DFT results

With r2SCAN+rVV10, we obtain for an MFM capacitor at V = 0 (film: Pca21 Hf<sub>0.5</sub>Zr<sub>0.5</sub>O<sub>2</sub> (001), both electrodes: ZrN (111) with Zr termination) (8 cation planes thick, ordered alloy, rock-salt ZrN strained to fit the film, abrupt single-domain model, polarization counted from cubic fluorite, at the interface that the polarization points toward) (remark: not checked against measurements; the electrode is strained by up to 6.7%; the film reconstructed here) an areal density of contacts between hafnium in the film and zirconium in the electrode of 15.1 per nm², a length of the shortest contact between hafnium in the film and zirconium in the electrode of 3.02 Å and a mean separation of film Hf and electrode Zr atoms in contact across the interface of 3.56 Å.